## rhombohedral AlN (aluminium nitride) (space group R3m)
DFT (LDA) results
E − E_WZ: 12.77 meV atom⁻¹

## rock-salt MgSe (space group Fm-3m)
DFT-r2SCAN results
E − E_WZ: 11.40 meV atom⁻¹

## hexagonal GaN (gallium(III) nitride) (space group P6_3/mmc)
WC results
remark: doubtful: it includes the strain energy of another functional's geometry
E − E_WZ: 576.8 meV atom⁻¹

## zinc-blende beryllium sulphide (space group F-43m)
optB86b-vdW results
E − E_WZ: -7.65 meV atom⁻¹